{"compound": "α-cristobalite SiO2(101) with 4.9 Cl per nm²", "system": "etch step (*O)SiCl3 + HF(g) → *OH + SiCl3F(g) (HF breaking the last Si-O back bond; once the site has reacted with 2 HCl), 1.63 nm² cell", "method": "r²SCAN+rVV10", "Si-F distance at the transition state (a bond that the reaction forms) [Å]": 1.65, "O-H distance at the transition state (a bond that the reaction forms) [Å]": 1.27, "fluorine–hydrogen separation in the transition state for the bond that breaks [angstrom]": 2.23, "silicon–oxygen separation in the transition state for the bond that breaks [angstrom]": 1.78, "lower bound for the imaginary wavenumber at the transition state [cm^-1]": 430}